When the reaction GeH3C4H9(g) → GeH2C4H9* + H* (dissociative adsorption) at the two atoms of one dimer (bare Ge and bare Ge) on bare Ge(001)-2×1 surface (2.56 nm² cell) is calculated with r2SCAN+rVV10, the length of the new Ge-Ge bond in the product is 2.42 Å and the length of the new H-Ge bond in the product is 1.54 Å.